First-principles data

abstraction Ti(CH3)Cl3(g) + CH3(g) → Ti(CH2)Cl3(g) + CH4(g) | ωB97M-V//ωB97X-D3(BJ) (remark: this method missed its lab check on transition metals' reaction enthalpies) | ΔrH(298 K) -23.3 kJ mol⁻¹ | ΔG of reaction at 100 °C and 1 bar -29.5 kJ mol⁻¹ | ΔG of reaction at 200 °C and 1 bar -30.5 kJ mol⁻¹ | ΔG of reaction at 300 °C and 1 bar -31.4 kJ mol⁻¹ | ΔG of reaction at 400 °C and 1 bar -32.0 kJ mol⁻¹
gas-phase silylation Mo(CH2CHCH2)Cp(CO)2 + Si2Cl6 → Mo(SiCl3)Cp(CO)2 + SiCl3CH2CHCH2 | r²SCAN-D4//ωB97X-D3(BJ) (remark: not checked against measurements; an atom bridges the metal and another atom in the product) | ΔrH(298 K) 19.9 kJ mol⁻¹